Simulation summary

compound & space group & theory & volume [Å³/atom] \\
\hline
RbInSiS4 & I222 & r2SCAN+rVV10 & 28 \\
Li2SnO2 & P21/m & optB86b-vdW & 14 \\
K₂Ti₂Sn₂O₇ & P3̄m1, trigonal & DFT (r2SCAN) & 18 \\
AlCH & P4/nmm, tetragonal & r2SCAN+rVV10 & 11 \\
Sb₂I₃Cl₃ & R3, rhombohedral & r2SCAN+D4 & 40 \\
MgCuIn & Pnma, orthorhombic & DFT (LDA) & 18 \\
Y₂Os₂I & P6̄m2, hexagonal & r2SCAN+rVV10 & 26 \\
ZrSCl₆ & P1̄, triclinic & r2SCAN+rVV10 & 28 \\